{"compound": "low-density non-crystalline InGaZnO4 (mass density 4.75 g/cm³)", "system": "Ga atom (bonded to 4 O at 1.81 to 1.91 Å) (the lower in coupling of 2 such), undefected host, quenched structure no. 1", "method": "HSE06 on r²SCAN geometries", "remark": "such values missed their lab check; a learned potential made the glass", "⁷¹Ga QCC (C_Q) [MHz]": -21.9}